When Hf0.5Zr0.5O2 (polar orthorhombic Pca2₁) doped with Ca on 3.12% of the cation sublattice and charge-balanced by vacancies on 1.56% of O sites ((111) film at 0% biaxial strain, one quasi-random Zr16Hf15CaO63 cell, single domain, axis 1 the long one and 3 along the polarization as counted from fluorite) is calculated with PBEsol (remark: not checked against measurements), the piezoelectric coefficient e33 is -1.28 C/m2, the piezoelectric coefficient e31 is -1.23 C/m2, the piezoelectric coefficient e32 is -1.51 C/m2, the piezoelectric coefficient e15 is -0.19 C/m2 and the piezoelectric coefficient e24 is 0.69 C/m2.
We ran PBEsol + defect scattering theory on substitutional Cl (Cl_Nb) in the off-centre configuration in Nb3Al intermetallic (space group Pm-3n, cubic) (remark: not checked against measurements; the lattice has imaginary phonons in one or more functionals; may not be converged with the cell's size; may depend on the cell's size) and found that its dilute-limit defect resistivity per at.% is 44.7 μΩ cm per at.%.
When TaCl5 adsorbed on Cl-terminated Si(100)-(2×1) with one Cl per dimer atom (coverage 0.85 per nm², intact) is calculated with r²SCAN+rVV10, the Bader net charge on the adsorbed molecule or its fragments is -0.01 e and the vacuum-level change caused by the adsorbate is -0.03 eV.
We ran r²SCAN with semicore states on a Ga atom (bonded to 4 O at 1.80 to 1.87 Å) in amorphous mixed oxide of indium, gallium and zinc in the atomic proportions 1:2:1 (defect-free, quenched sample 1) (remark: such values missed their lab check; a learned potential made the glass) and found that its ⁷¹Ga quadrupolar coupling constant C_Q is 32.3 MHz.